Computed values

gas-phase dissociative electron attachment e⁻ + BMe2(CH2Ph) → BMe2 + CH2Ph⁻; B2GP-PLYP-D3(BJ)//ωB97X-D3(BJ) (remark: not checked against measurements); thermochemical threshold energy at 0 K 3.00 eV
antipolar orthorhombic (Pbca) ZrO2 with uncompensated vacancies on 3.12% of the O sites, clamped to the polar phase's (001) plane at -2% biaxial strain, in its own lowest orientation, Zr32O62 cell; r²SCAN (remark: not checked against measurements); energy relative to the polar Pca21 film -37.6 meV per formula unit
outward diffusion of F at the Si-terminated tetragonal MoSi2(112) surface, the most weakly bound atom of an adsorbed layer of 9.7 F atoms/nm² (8 per cell), with the others left on the surface, from its most stable site up to 2.15 Å deep to that on the surface; rev-vdW-DF2 + harmonic transition-state theory (remark: not checked against measurements; a whole plane shifted sideways, so it may depend on the slab's size; a lower route may have been missed; rough, as the saddle is mainly a motion of other atoms); log10 of the rate constant in s⁻¹ (200 °C) 6.2; log10 of the rate constant in s⁻¹ (300 °C) 7.4; log10 of the rate constant in s⁻¹ (400 °C) 8.2
anatase TiO2(001) hydroxylated to 4.7 terminal OH groups/nm², surface O atom (bonded to Ti, and to Al of the adsorbate; 0.1 Å below the adsorbate-free surface's top heavy atom) beside the adsorbed product of the step O-H* + AlMe2(OiPr) → O-AlMe(OiPr)* + CH4, adsorbate coverage of 0.78 per nm²; HSE06 ΔSCF on r²SCAN+rVV10 geometries (remark: its lab check passed, but had no case like this; the real surface's full reconstruction is left out; the product may have lower forms); core-level O 1s binding energy (from the vacuum level of the adsorbate-free surface, calibrated to one measured line) 535.54 eV; core-level O 1s binding-energy shift (relative to the substrate's own line) -0.22 eV
TiI4* on Al3Ti(110) (Al-terminated) with 17.9 Ti per nm² pre-adsorbed, simulation cell of 1.4 nm² in the surface plane; rev-vdW-DF2 (remark: the program warned about an electronic state; it may split as it lands); shortest bond from adsorbate Ti to surface Ti 2.52 Å; shortest bond from adsorbate I to surface Ti 2.86 Å; longest Ti-I bond length within the adsorbate 3.33 Å
Al (aluminum) (#225), fluorine–vacancy complex (F(i)–V(Al)); LAK + defect scattering theory; residual resistivity in the dilute limit 3.82 μΩ cm per at.%
step in which adsorbed MoO2(CH3)I and adsorbed H react to give adsorbed MoO2I and adsorbed CH4 on Mo(111); harmonic transition-state theory on rev-vdW-DF2 (remark: this method missed its lab check on barriers; a pose with a barely broken bond is lower); log10 of the backward rate constant in s⁻¹ (300 °C, per site at unit coverages) 4.6
the aqueous cleavage of the Si-N bond of SiF3-NHSiH3 (a cluster model of silicon nitride) by acid hydrolysis with H3O⁺, 6 further explicit waters, etchant at 1 mol/L, associative path; r²SCAN-D4/SMD//B3LYP-D4 (remark: this method missed its lab check); Gibbs energy of the reactant complex relative to the separated reactants (25 °C) 28.8 kJ/mol; Gibbs energy of the first transition state relative to the separated reactants (Si-O forms, 25 °C) 33.0 kJ/mol; Gibbs energy of the first intermediate relative to the separated reactants (adduct, 25 °C) 13.3 kJ/mol; Gibbs energy of the second transition state relative to the separated reactants (H transfer, 25 °C) 14.0 kJ/mol; Gibbs energy of the second intermediate relative to the separated reactants (adduct, 25 °C) 12.3 kJ/mol; Gibbs energy of the third transition state relative to the separated reactants (H transfer, 25 °C) 8.3 kJ/mol